Calculated properties

| Compound | Space group | Case | Theory | Remark | Result |
|---|---|---|---|---|---|
| Mg₂Ag₅Cu | Pbam | neutral Mg vacancy defect (Vac_Mg), 32-atom cell, chemical potentials of the pure elements | PET-MAD-S 1.6 (machine-learned potential) | - | E_f 1.39 eV |
| GaPSe4 | P-42c | Sn substituting for Ga, 1 in 4 | TM | - | net magnetic moment of the simulation cell (spin only) 0.998 μ_B; highest spin moment of any atom 0.160 μ_B |
| HgGeSe | P3m1 | (112̄0) facet, 5.9 Å slab | r2SCAN | - | ionisation energy 4.42 eV |
| Ta2MoSi2C5 | P3m1 | - | PET-MAD-S 1.6 (machine-learned potential) | - | bulk elastic modulus 209 GPa |
| PbCdSn₂Te₄ | P2/m | neutral antisite Cd on the Pb sublattice (Cd_Pb), 32-atom cell, chemical potentials of the pure elements | PBEsol | - | E_f 0.20 eV |
| Y₂CSe | P6₃/mmc | neutral Y vacancy defect (Vac_Y), 32-atom cell, chemical potentials of the pure elements | PET-OMat-S (machine-learned potential) | - | E_f 6.35 eV |
| Tl5Cl3Br2 | C2/m | (010) surface, 4.4 Å film | r2SCAN | - | theoretical smallest valence-to-conduction band gap at the same k-point 3.979 eV |
| half-Heusler LiMgAs | - | - | r2SCAN | - | v_L (polycrystal) 5.909 km/s; S-wave velocity of the polycrystalline material 3.682 km/s; elastic Debye temperature θ_D 447.8 K |
| Hf₈NbC₆ | C2/m | - | HSE06 | doubtful: it includes the strain energy of another functional's geometry | enthalpy of formation -0.85 eV per atom |
| Zr5Mo | P4/mmm | (101) surface, 12.7 Å film | SOGGA | doubtful: the cells may differ in a second way, such as a distortion that only some of them made, so their differences needn't come from the stated change | work function 3.37 eV |
| Ni₂Co₃Ru₅ | Amm2 | - | SevenNet-l3i5 (machine-learned potential) | - | enthalpy of formation 0.13 eV per atom |
| Mg₆Ir₂Ag | P3̄m1 | Al replacing Mg (Al_Mg) (next to 4 Ir and 10 Mg), 1-in-24 replacement | rev-vdW-DF2 | - | density of states within about 0.4 eV of the Fermi energy 0.393 states/eV per atom |